According to r2SCAN, AgPtPd2B (P4/mmm, #123) has a compression modulus of 174 GPa.